compound & space group & method & cell length a [angstrom] & length of lattice vector c [angstrom] \\
\hline
K2SrSnCl6 & R3 & DFT (PBEsol) & 7.576 & 19.09 \\